crystal	space group	system	functional	remark	result
CdHg2STe2	C2	-	r2SCAN+D4	-	calculated widest gap near the Fermi level 1.584 eV; calculated gap between filled and empty levels 1.584 eV
Ba2Cu2BiS5	C2/m, No. 12	(010) face, 6.0 Å film	optB88-vdW	-	density of states within about 0.2 eV of the Fermi level 0.507 states/eV per atom
L21 TiMn2Ge	-	(110) face, 6.1 Å film	DFT (PBEsol)	doubtful	mean distance to the nearest neighbour 2.466 Å; distance between the film's outermost nuclei 4.265 Å; shortest distance between two atoms 2.432 Å
CoI3	R-3	sheet, 2 layers	DFT (r2SCAN)	-	electron affinity 4.6 eV
gamma2-Cr5Al8	-	germanium replacing aluminum (GeAl) (next to 9 Al and 3 Cr), 1 in 16	DFT (PBEsol)	-	substitution energy 0.3 eV
IrIn2BiO8	Cmmm, No. 65	(010) face, 3.5 Å film	r2SCAN+rVV10	not the ground state	magnetic moment 0.2 μB/atom
PdPtNi4B2	Pm, No. 6	-	DFT (r2SCAN)	-	volume 10 Å³/atom
Ag2CdSiS4	I-42m, No. 121	(100) face, 5.5 Å film	DFT (r2SCAN)	-	mean distance to the nearest neighbour 2.240 Å; distance between the film's outermost nuclei 5.993 Å; shortest distance between two atoms 2.117 Å
ordered In0.8Al0.2As0.2Sb0.8	P1, No. 1	gallium replacing indium (GaIn) (site 4 of 4), 1 in 12	DFT (r2SCAN)	-	substitution energy 0.0 eV
Mn2Co3Si	Cmmm	(010) surface, 11.9 Å film	DFT (r2SCAN)	-	magnetic moment 1.7 μB/atom
Zn3Se2Te	Cc	(010) surface, 18.4 Å film	hybrid DFT (HSE06)	-	surface energy 0.3 J/m2
ZrFeOs2B2	Cmmm, No. 65	-	PBEsol+DMFT	-	calculated band gap 0.0 eV
rutile VO2	P42/mnm	Lu substituting for V, 1 in 8	DFT (r2SCAN)	-	lattice constant a 4.573 Å; lattice constant c 2.919 Å; mean distance from the doped site to its 6 nearest neighbours 2.156 Å; change in volume per atom 4.635 %
calcium dioxide (CaO2)	Immm, No. 71	(001) face, 9.1 Å film	optB88-vdW	-	surface energy 1.0 J/m2
TaNb2Si2	P4/mbm, No. 127	-	TM	-	density of states within about 0.4 eV of the Fermi level 0.551 states/eV per atom
FeNiZn2	P4/mmm, No. 123	-	DFT (PBEsol)	-	elastic constant C12 72.31 GPa; elastic constant C13 140.4 GPa; elastic constant C33 197.9 GPa; elastic constant C44 113.9 GPa; largest spin moment on one atom 2.338 μB; Poisson's ratio (Hill average) 0.311
C15 EuPt2	-	iridium replacing platinum (IrPt), 1 in 16	DFT (PBEsol)	-	spin polarisation near the Fermi level 78.40 %; net spin moment of the cell 54.91 μB; largest spin moment on one atom 6.769 μB
BaPdSn	P2_13, No. 198	-	r2SCAN+SOC	-	density of states within about 0.4 eV of the Fermi level 0.349 states/eV per atom
Ag2In	Pnma, No. 62	(001) face, 13.2 Å film	DFT (PBEsol)	-	surface energy 1.0 J/m2
RhGa4Al	I4/mcm, No. 140	tin replacing aluminum (SnAl), 1 in 4	DFT (r2SCAN)	doubtful	substitution energy 0.9 eV
TiNbSb	P4/nmm, No. 129	(100) face, 8.8 Å film	vdW-DF3-opt2	doubtful: it includes the strain energy of another functional's geometry	surface energy 1.9 J/m2
ordered Sn0.25Ge0.25Si0.5O2	Pm, No. 6	-	DFT-LDA	doubtful: it includes the strain energy of another functional's geometry	formation energy -2.5 eV/atom
wolframite-type ScTaO4	P2/c	-	MS1	-	calculated widest gap near the Fermi level 4.450 eV; calculated gap between filled and empty levels 4.450 eV
Mn10FeOs	P1, No. 1	-	SevenNet-l3i5 (machine-learned potential)	-	bulk modulus 328 GPa
Ta8In2SnPbC4	Imm2	-	DFT (PBEsol)	-	calculated band gap 0.0 eV
BeZn3S2Se2	R3m, No. 160	(11-20) face, 3.8 Å film	DFT (r2SCAN)	-	surface energy 0.4 J/m2
Ca4MgAu	F-43m, No. 216	copper replacing magnesium (CuMg), 1 in 4	BEEF-vdW	doubtful: it includes the strain energy of another functional's geometry	substitution energy 0.4 eV
Sr2Pd4Zn5	Fmmm, No. 69	neutral zinc monovacancy (VZn) (site 2 of 3), 33-atom cell, from the pure elements	hybrid DFT (HSE06)	doubtful: it includes the strain energy of another functional's geometry	formation energy 1.2 eV
Ca2Pt2In	C2/c	(010) surface, 11.3 Å film	HISS	-	calculated band gap 0.0 eV
SrCa2N2	P-3m1, No. 164	-	PET-OMat-S (machine-learned potential)	-	volume 19 Å³/atom
HfS2	R-3m	sheet, 4 layers	HSE06+D3	-	ionization potential 7.0 eV
ordered Ta0.25Nb0.75Co2	Imm2, No. 44	-	DFT (r2SCAN)	-	density of states within about 0.4 eV of the Fermi level 1.159 states/eV per atom; spin polarisation near the Fermi level -18.64 %; largest spin moment on one atom 1.794 μB